formula & system & functional & remark & result \\
\hline
α-cristobalite SiO₂(101) surface with 4.9 single silanol groups/nm² & reaction La-O-H* + Zr(NMe2)4 → La-O-Zr(NMe2)3* + HNMe2 (next cycle's ligand exchange; following O-H* + LaCp3 → O-La(C5H5)2* + CpH and then O-La(C5H5)2* + H2O → O-La(C5H5)(OH)* + CpH and then O-La(C5H5)(OH)* + H2O → O-La(OH)2* + CpH; the grafted La is bonded to two O and two OH of the surface), simulation cell of area 1.63 nm² & r2SCAN+rVV10 & this method missed its lab check on barriers; a barrierless path may exist; a lower path may exist; other bonds change too; the starting surface has a lower form & activation energy from the adsorbed state 0.93 eV \\
m-HfO₂ & complex of a Ta substitutional on Hf and a S substitutional on O (Ta_Hf–S_O), charge +1, on the O site with 3 Hf at 2.04 to 2.14 Å, atom: S with 1 Ta at 2.32 Å, 4 Hf at 2.40 to 3.21 Å and 8 O at 2.64 to 2.99 Å, part of the defect & PBEsol ΔSCF on r2SCAN geometries & such values missed their lab check, which had only other elements & S 2p BE shift referenced to the sulfur-on-oxygen defect with charge 0 0.45 eV \\